Simulation summary

Task: estimate the r²SCAN result for F4Tl2V [#139] (+0.8% biaxial strain in the (001) plane) (remark: without LO-TO splitting).
Answer: highest Γ-point phonon frequency 438 cm-1

Task: estimate the GGA-PBEsol result for CuNb6Ni2Pt3 [#12] (remark: without LO-TO splitting).
Answer: highest Γ-point phonon frequency 269 cm-1

Task: estimate the r²SCAN result for RbCdAs [P4/nmm].
Answer: volume 30 Å³/atom

Task: estimate the MACE-MPA-0 (machine-learned potential) result for BaBiHZn [#156].
Answer: ΔEf -0.6 eV/atom